DFT results

TiV3CoPd3Si4 in Pm, #6 / DFT-PBEsol / E_form: -0.6 eV per atom
InGaAl4N6 in Pm, #6 / DFT (LDA) (remark: doubtful: it includes the strain energy of another functional's geometry) / E_form: -1.3 eV per atom
Mg2ZnCuO4 in Pm, #6 / DFT-PBEsol / E_form: -1.7 eV per atom
spinel magnesium gallate in Fd-3m, #227 / DFT-PBEsol (remark: doubtful: it includes the strain energy of another functional's geometry) / E_form: -2.3 eV per atom
Na4TaSb3O12 in P-1, #2 / SevenNet-0 (machine-learned potential) / E_form: -1.9 eV per atom
vanadium digermanide in P6_222, #180 / PET-OMat-S (machine-learned potential) / E_form: -0.2 eV per atom
MoV3O8 in Cm, #8 / DFT-PBE / E_form: -2.2 eV per atom
Au2Ni3Sn2 in C2/m, #12 / MACE-MPA-0 (machine-learned potential) / E_form: 0.0 eV per atom
Th3Co3Sn2Pb in Amm2, #38 / PET-OMat-S (machine-learned potential) / E_form: -0.4 eV per atom
Al3InGa2Se4S2 in Cm, #8 / PBE+D3(BJ) / E_form: -0.7 eV per atom
Janus PtSSe, atomically thin sheet, 1L / PBE+D3(BJ) / E_form: -0.3 eV per atom
Sc2SeTe2 in R-3m, #166, atomically thin sheet, 1L / SevenNet-0 (machine-learned potential) (remark: doubtful: it includes the strain energy of another functional's geometry) / E_form: -1.4 eV per atom
zinc-blende Si0.5Ge0.5 in F-43m, #216 / AM05 (remark: doubtful: it includes the strain energy of another functional's geometry) / E_form: 0.0 eV per atom
ZrTaC2 in R-3m / MACE-MPA-0 (machine-learned potential) / E_form: -0.8 eV per atom
RuCoNi2Si8 in R-3m, #166 / DFT-PBE / E_form: -0.4 eV per atom
MgSnGe2O4, sheet / SCAN / E_form: -1.5 eV per atom
Y2ScGaN4 in C2/m / DFT-r2SCAN (remark: doubtful: it includes the strain energy of another functional's geometry) / E_form: -1.5 eV per atom
ordered ZnS0.5Se0.5 in Pmc2_1, #26 / SevenNet-0 (machine-learned potential) / E_form: -0.8 eV per atom
ordered InSe0.5S0.5 in Cm, #8 / DFT (LDA) (remark: doubtful: it includes the strain energy of another functional's geometry) / E_form: -0.6 eV per atom
B1 lanthanum monoselenide / MACE-MPA-0 (machine-learned potential) / E_form: -2.0 eV per atom [lab value: formation enthalpy = -398.5 kJ/mol (298 K)]
ordered Ta0.5Nb0.5B2 in Immm, #71 / DFT-PBE / E_form: -0.7 eV per atom
ordered Ga0.5Al0.5Sb0.25As0.75 in Cm, #8 / DFT-PBE / E_form: -0.3 eV per atom
Co2PtAl in Pmmm, #47 / PET-OMat-S (machine-learned potential) / E_form: -0.3 eV per atom
SrCdSbF in P4/nmm, #129 / PBE+D3(BJ) (remark: doubtful: it includes the strain energy of another functional's geometry) / E_form: -1.8 eV per atom
ordered LuTa0.5Nb0.5O4 in P2, #3 / SevenNet-0 (machine-learned potential) (remark: doubtful: it relaxed to a cell whose proportions differ from the given one's by over 8%) / E_form: -3.2 eV per atom
ordered Zn0.25Hg0.75Se0.125S0.125Te0.75 in R3m, #160 / DFT-PBEsol / E_form: -0.2 eV per atom
IrCuAl3 in P3m1, #156 / DFT-PBE / E_form: -0.6 eV per atom
KSnO3 in P4mm, #99 / DFT-PBEsol / E_form: -1.3 eV per atom
CoAg in P-6m2, #187 / WC (remark: doubtful: it includes the strain energy of another functional's geometry) / E_form: 0.5 eV per atom
ordered GeTe0.25Se0.75 in R3m, #160 / PET-OMAD-S (machine-learned potential) / E_form: -0.2 eV per atom
Hf2CO in R-3m, #166 / LAK (remark: doubtful: it includes the strain energy of another functional's geometry) / E_form: -1.9 eV per atom
TiFeO3 in R32 / DFT-PBE / E_form: -2.2 eV per atom [lab value: TiFeO3 (ilmenite, R-3): formation enthalpy = -1232 kJ/mol, or -2.5538 eV/atom (298 K)]